First-principles data

r²SCAN+rVV10 run on Mg(N₃)₂ [P3̄m1] finished: volume = 13 Å³/atom
r2SCAN run on V₂MoO₈ [P1] finished: formation energy = -2.3 eV/atom
PBEsol run on MgOs₂Si [Fm3̄m] finished: density = 13.52 g/cm³, states at Fermi level = 0.64 per eV per atom
r2SCAN run on NbSe3 [P21/m] finished: share of sunlight that a flat surface absorbs = 57 %, transmittance of daylight through a film 200 nm thick = 1 %, reflectance at 633 nm = 40 %, plasmonic quality −ε1/ε2 at 633 nm = 0.00, contrast of the reflectance between polarisations at 633 nm = 34 points